Simulation summary

TiSi2 (Strukturbericht C54), (113) twin boundary, Zn on Ti site, substituted atom: Ti, distance to boundary plane: 2.0 Å, area per solute: 0.72 nm², axis convention: a < b < c / r2SCAN meta-GGA (remark: not checked against measurements) / solute binding energy relative to a substitutional site in bulk TiSi2, negative if bound -0.71 eV